Computed values

[rev-vdW-DF2 on r2SCAN+rVV10 geometries] one hafnium atom on an unsupported 1T-phase HfSe2 monolayer with one selenium vacancy on the upper side (remark: the same calculation in r2SCAN+rVV10 missed its lab check; may not be converged): saddle-point energy for passing through, measured from the free-atom limit = -3.28 eV, transition-state energy for passing through the sheet, relative to an adatom on the pristine sheet = 1.40 eV
[RPBE on r2SCAN+rVV10 geometries] Sc single atom + 21.8° 5/7 tilt GB (N-N bonds) in free-standing h-BN monolayer (remark: the same calculation in r2SCAN+rVV10 missed its lab check; the highest hop lies on one face, not in the crossing): saddle-point energy for passing through, measured from the free-atom limit = 0.78 eV, transition-state energy for passing through the sheet, relative to an adatom on the pristine sheet = 0.72 eV
[HSE06+rVV10 on r2SCAN+rVV10 geometries] one Ta atom on free-standing monolayer 1H-MoSe2 with two neighbouring empty Se columns (remark: the same calculation in r2SCAN+rVV10 missed its lab check): saddle-point energy for passing through, measured from the free-atom limit = -6.99 eV, transition-state energy for passing through the sheet, relative to an adatom on the pristine sheet = -4.59 eV
[RPBE-D3(0) on r2SCAN+rVV10 geometries] single S atom on a pristine freestanding 1H-WSe2 monolayer (remark: r2SCAN+rVV10 missed the one such barrier measured; bonds of the sheet break open; the guest pulls one of the sheet's atoms from its place; partly strain, at r2SCAN+rVV10's lattice constant): E(TS) − E(sheet) − E(free atom) for passage through the sheet = 2.18 eV
[RPBE on r2SCAN+rVV10 geometries] one Ni adatom on free-standing monolayer h-BN with a four-atom hole (one N and its three neighbours) whose 6 rim atoms each carry one H (remark: the same calculation in r2SCAN+rVV10 missed its lab check): saddle-point energy for passing through, measured from the free-atom limit = -0.02 eV, transition-state energy for passing through the sheet, relative to an adatom on the pristine sheet = 0.41 eV
[r2SCAN+rVV10] one F atom on free-standing graphene with a six-atom hole (one ring) whose 6 rim atoms are replaced by N (remark: not checked against measurements; roughly relaxed, and needn't be a minimum or a saddle): energy versus the free atom at the pore neck of the widest channel = -0.29 eV
[r2SCAN+rVV10] one molybdenum atom on an unsupported 1H-MoS2 monolayer with two neighbouring columns of sulfur removed (remark: this method missed its lab check): saddle-point energy for passing through, measured from the free-atom limit = -3.17 eV, transition-state energy for passing through the sheet, relative to bulk Mo = 2.82 eV, transition-state energy for passing through the sheet, relative to an adatom on the pristine sheet = -1.99 eV
[rev-vdW-DF2 on r2SCAN+rVV10 geometries] one Zr atom on free-standing monolayer 1T-HfS2 with one S vacancy in the upper face (remark: the same calculation in r2SCAN+rVV10 missed its lab check; may not be converged): saddle-point energy for passing through, measured from the free-atom limit = -3.41 eV, transition-state energy for passing through the sheet, relative to an adatom on the pristine sheet = 1.98 eV